Calculated properties

With transition-state theory on rev-vdW-DF2//r2SCAN+rVV10, we obtain for the etch step (*O)2Si(OH)2 + H2O(g) → (*O)Si(OH)3 + *OH (H2O breaking the Si-O back bond; once the site has reacted with 1 H2O) on amorphous SiO₂ surface with 1.4 free OH/nm² (reaction site: Si, initial bonds to O: 1.61, 1.62, 1.63 and 1.63 Å, bond broken: 1.63 Å, cell area: 1.45 nm²) (remark: r2SCAN+rVV10 missed its lab check on barriers; a higher saddle may lie on the way; one patch of a glass that a learned potential made; one site of one small amorphous model; the surface is metastable, as it has a lower form) a base-10 logarithm of the reaction rate in s⁻¹ per unoccupied site, starting from the gaseous reactant at 1 Torr and 25 °C of -10.8, a base-10 logarithm of the reaction rate in s⁻¹ per unoccupied site, starting from the gaseous reactant at 1 Torr and 250 °C of -5.6, a base-10 logarithm of the reaction rate in s⁻¹ per unoccupied site, starting from the gaseous reactant at 1 Torr and 600 °C of -2.7, a decadic logarithm of the barrier-crossing rate constant in s⁻¹ from the adsorbed state at 25 °C of -9.4, a decadic logarithm of the barrier-crossing rate constant in s⁻¹ from the adsorbed state at 250 °C of -0.2 and a decadic logarithm of the barrier-crossing rate constant in s⁻¹ from the adsorbed state at 600 °C of 4.7.
Calculations on the reaction SiH4(g) + H* → SiH3* + H2(g) (exchange with a surface group; the molecule's Si atom gives one of its own H atoms to the leaving group, and takes the surface's) at a surface N adatom on 2×2-reconstructed InN(0001) surface with N adatoms and H coverage (periodic surface cell, 1.30 nm²) with transition-state theory on r2SCAN+rVV10 (remark: not checked against measurements; a higher saddle may lie on the way) yield a log₁₀ of the rate of crossing the barrier from the gas, per free site, in s⁻¹, at p = 1 Torr and T = 400 °C of -8.0, a log₁₀ of the rate of crossing the barrier from the gas, per free site, in s⁻¹, at p = 1 Torr and T = 550 °C of -5.2, a log₁₀ of the rate of crossing the barrier from the gas, per free site, in s⁻¹, at p = 1 Torr and T = 700 °C of -3.1, a log10 of the rate constant in s⁻¹ from an intermediate at 400 °C of -9.9, a log10 of the rate constant in s⁻¹ from an intermediate at 550 °C of -5.3 and a log10 of the rate constant in s⁻¹ from an intermediate at 700 °C of -2.0.
Calculations on the reaction GeH3SiH3(g) → GeH2SiH3* + H* (dissociative adsorption) at two bonded surface atoms (bare Ge and bare Ge) on H-terminated Ge(110) except at the reaction site (periodic surface cell, 1.36 nm²) with transition-state theory on RPBE//r2SCAN+rVV10 (remark: r2SCAN+rVV10 missed its lab check on barriers) yield a log₁₀ of the rate of crossing the barrier from the gas, per free site, in s⁻¹, at p = 1 Torr and T = 300 °C of -7.4, a log₁₀ of the rate of crossing the barrier from the gas, per free site, in s⁻¹, at p = 1 Torr and T = 400 °C of -6.1 and a log₁₀ of the rate of crossing the barrier from the gas, per free site, in s⁻¹, at p = 1 Torr and T = 500 °C of -5.1.
Calculations on the reaction Ga(CH3)3(g) + H* → Ga(CH3)2* + CH4(g) (exchange with a surface group; the two bonds swap partners) at a surface Si atom on H-passivated Si(111) (periodic surface cell, 1.15 nm²) with transition-state theory on ωB97M-V//r2SCAN+rVV10 (remark: not checked against measurements) yield a log₁₀ of the rate of crossing the barrier from the gas, per free site, in s⁻¹, at p = 1 Torr and T = 400 °C of -8.3, a log₁₀ of the rate of crossing the barrier from the gas, per free site, in s⁻¹, at p = 1 Torr and T = 600 °C of -6.3, a log₁₀ of the rate of crossing the barrier from the gas, per free site, in s⁻¹, at p = 1 Torr and T = 800 °C of -5.1, a log₁₀ of the rate of crossing the barrier from the gas, per free site, in s⁻¹, at p = 1 Torr and T = 1000 °C of -4.2, a log k (base 10, s⁻¹) referenced to the adsorbed state, T = 400 °C of 0.9 and a log k (base 10, s⁻¹) referenced to the adsorbed state, T = 600 °C of 3.4.
Calculations on the reaction O-InEt2* + H2O → O-InEt(OH)* + C2H6 (co-reactant's ligand exchange; following O-H* + InEt3 → O-InEt2* + C2H6; the grafted In is bonded to one O and one OH of the surface) on hydroxylated rutile-phase SnO₂(110) bearing 4.7 terminal and 4.7 bridging OH groups per nm² (periodic surface cell, 1.29 nm²) with transition-state theory on RPBE//r2SCAN+rVV10 (remark: r2SCAN+rVV10 missed its lab check on barriers; a higher saddle may lie on the way; sensitive to the slab's thickness) yield a log₁₀ of the rate of crossing the barrier from the gas, per free site, in s⁻¹, at p = 1 Torr and T = 100 °C of -7.2, a log₁₀ of the rate of crossing the barrier from the gas, per free site, in s⁻¹, at p = 1 Torr and T = 200 °C of -5.3, a log₁₀ of the rate of crossing the barrier from the gas, per free site, in s⁻¹, at p = 1 Torr and T = 300 °C of -4.0, a log₁₀ of the rate of crossing the barrier from the gas, per free site, in s⁻¹, at p = 1 Torr and T = 400 °C of -3.1, a log k (base 10, s⁻¹) referenced to the adsorbed state, T = 100 °C of -0.4 and a log k (base 10, s⁻¹) referenced to the adsorbed state, T = 200 °C of 2.4.
Calculations on the reaction Si2H6(g) → Si2H5* + H* (dissociative adsorption; Si2H5 goes to the Ge atom and H to the Si atom) at the two atoms of one dimer (bare Si and bare Ge) on clean, fully strained Si₀.₅Ge₀.₅(001)-2×1, lattice-matched in plane to Si (strain −2.0%) (periodic surface cell, 2.36 nm²) with transition-state theory on r2SCAN+rVV10 (remark: this method missed its lab check on barriers; one random arrangement of the alloy) yield a log₁₀ of the rate of crossing the barrier from the gas, per free site, in s⁻¹, at p = 1 Torr and T = 400 °C of 3.9, a log₁₀ of the rate of crossing the barrier from the gas, per free site, in s⁻¹, at p = 1 Torr and T = 600 °C of 3.4, a log₁₀ of the rate of crossing the barrier from the gas, per free site, in s⁻¹, at p = 1 Torr and T = 800 °C of 3.2, a log₁₀ of the rate of crossing the barrier from the gas, per free site, in s⁻¹, at p = 1 Torr and T = 1000 °C of 3.1, a log k (base 10, s⁻¹) referenced to the adsorbed state, T = 400 °C of 9.4 and a log k (base 10, s⁻¹) referenced to the adsorbed state, T = 600 °C of 9.9.